{"compound": "In2SmLu", "space_group": "Fm-3m", "method": "DFT (PBE)", "remark": "not the ground state", "volume [Å³ per atom]": 27.5}
{"compound": "GaInBSb3", "space_group": "P3m1", "method": "PET-OMAD-S (machine-learned potential)", "formation energy [eV per atom]": 0.25}
{"compound": "ordered Sn0.5Si0.5O2", "space_group": "C2/m", "method": "rigid-ion Morse (force field)", "volume [Å³ per atom]": 10.2}
{"compound": "MnZn3", "space_group": "P63/mmc", "experiment": "MnZn3 (α): ordered moment 2.5 μB (for Mn, neutron diffraction)", "method": "revTPSS", "density of states within about 0.2 eV of the Fermi level [states/eV per atom]": 0.417, "spin polarisation near the Fermi level [%]": -23.66, "largest spin moment on one atom [μB]": 3.337}
{"compound": "Ti3CN2", "space_group": "Immm", "system": "-1.6% biaxial strain in the (001) plane", "method": "GFN1-xTB (tight binding)", "volume [Å³ per atom]": 9.3}
{"compound": "Cd2Ca", "space_group": "Imma", "method": "DFT (PBE)", "density of states within about 0.2 eV of the Fermi level [states/eV per atom]": 0.617}
{"compound": "Heusler AlRu2Ti", "space_group": "Fm-3m", "method": "DFT (LDA)", "density of states within about 0.2 eV of the Fermi level [states/eV per atom]": 0.865, "mean Fermi velocity [10⁵ m/s]": 3.456}
{"compound": "AlScSiO", "space_group": "R-3m", "method": "SevenNet-l3i5 (machine-learned potential)", "remark": "without LO-TO splitting", "highest zone-center phonon frequency [cm⁻¹]": 714}
{"compound": "NiW2", "space_group": "Fm-3m", "method": "EAM (force field)", "volume [Å³ per atom]": 16.9}
{"compound": "Pt3Hf5Si8", "space_group": "Pm", "method": "DFT (r2SCAN)", "volume [Å³ per atom]": 16.3}
{"compound": "NiAs-type nickel bismuthide", "system": "-1% uniaxial deformation along [0001]", "method": "PET-OMAD-S (machine-learned potential)", "remark": "without LO-TO splitting", "highest zone-center phonon frequency [cm⁻¹]": 220}
{"compound": "LuCuNCl", "space_group": "P3m1", "method": "DFT (PBEsol)", "density [g/cm³]": 7.213, "mean distance to the nearest neighbour [Å]": 2.094, "lattice constant a [Å]": 3.559, "lattice constant c [Å]": 6.042, "mean distance from the Cl site to its 3 nearest neighbours [Å]": 2.555}
{"compound": "ordered Mg0.5Zn0.5O", "space_group": "Cm", "method": "SevenNet-l3i5 (machine-learned potential)", "volume [Å³ per atom]": 12.3}
{"compound": "AlSc2N3", "space_group": "P-3m1", "method": "optB86b-vdW", "shear modulus (Hill average) [GPa]": 155.1, "Young's modulus (Hill average) [GPa]": 377.0, "elastic constant C11 [GPa]": 442.4, "elastic constant C12 [GPa]": 122.7, "elastic constant C13 [GPa]": 94.86}
{"compound": "Hf2S2TeSe", "space_group": "P3m1", "system": "+2.4% (0001) biaxial strain", "method": "PBE+D3(BJ)", "volume [Å³ per atom]": 24.8}
{"compound": "NbTaLi6O16", "space_group": "C2", "method": "HSE06@PBE", "computed smallest direct gap [eV]": 4.564}
{"compound": "GaInNi8La2", "space_group": "P-6m2", "method": "DFT (r2SCAN)", "remark": "doubtful: the average over energy may be far from the value at the Fermi level itself, and can even change the other way", "density of states within about 0.4 eV of the Fermi level [states/eV per atom]": 0.695}
{"compound": "hollandite-type Ru4RbO8", "system": "+3.6% (001) biaxial strain", "method": "PET-OMAD-S (machine-learned potential)", "energy relative to the unstrained cell [meV/atom]": 19.95, "mean in-plane stress, positive in tension [GPa]": 6.960}
{"compound": "CdZn4MgO6", "space_group": "C2", "method": "PBE0@PBE", "computed smallest direct gap [eV]": 3.154}
{"compound": "ordered PbS0.5Se0.5", "space_group": "P4/nmm", "method": "r2SCAN+rVV10", "lowest optical phonon at the zone centre (negative if imaginary) [cm⁻¹]": 13.17}
{"compound": "Al2TaVO8", "space_group": "P2", "method": "DFT (PBEsol)", "volume [Å³ per atom]": 9.6}
{"compound": "Ag3Li", "space_group": "P63/mmc", "method": "PET-OMat-S (machine-learned potential)", "volume [Å³ per atom]": 17.1}
{"compound": "MoVS4", "space_group": "P-6m2", "method": "PBE+D3(BJ)", "net magnetic moment [μB per atom]": 0.13}
{"compound": "AlOsBa2O6", "space_group": "Fm-3m", "method": "LAK", "remark": "not the ground state; doubtful: a missing or small moment may come from starting with too little spin, or none", "density of states within about 0.2 eV of the Fermi level [states/eV per atom]": 0.777, "largest spin moment on one atom [μB]": 0.001}
{"compound": "cubic MoBaO3", "system": "P = 6 GPa", "method": "DFT (PBEsol)", "remark": "without LO-TO splitting", "highest zone-center phonon frequency [cm⁻¹]": 607}
{"compound": "Nb2V3HfN6", "space_group": "P3m1", "method": "MACE-MPA-0 (machine-learned potential)", "volume [Å³ per atom]": 10.0}
{"compound": "copper(I) aluminate (CuAlO2)", "space_group": "P4/mmm", "method": "vdW-DF-cx", "remark": "doubtful", "density of states within about 0.2 eV of the Fermi level [states/eV per atom]": 0.267}
{"compound": "AlIn2As3", "space_group": "I-4m2", "method": "PBE+D3(BJ)", "elastic constant C33 [GPa]": 83.76, "elastic constant C44 [GPa]": 39.15, "Poisson's ratio (Hill average)": 0.284, "Vickers hardness (empirical estimate) [GPa]": 4.491, "longitudinal speed of sound in a polycrystal [km/s]": 4.447, "transverse speed of sound in a polycrystal [km/s]": 2.441}
{"compound": "Ni5Pd6Mn", "space_group": "P4/mmm", "method": "PET-OMat-S (machine-learned potential)", "lowest optical phonon at the zone centre (negative if imaginary) [cm⁻¹]": 46.39}
{"compound": "ZrMoCN", "space_group": "P4/mmm", "method": "DFT (PBE)", "density of states within about 0.2 eV of the Fermi level [states/eV per atom]": 0.465, "mean Fermi velocity [10⁵ m/s]": 5.925}
{"compound": "NbTaHf2C4", "space_group": "Imma", "system": "46% unlike-species pairs, Imma ordering", "method": "DFT (PBEsol)", "density of states within about 0.4 eV of the Fermi level [states/eV per atom]": 0.288}
{"compound": "AlGa2N3", "space_group": "P3m1", "method": "DFT (LDA)", "mean electron effective mass [electron masses]": 0.22}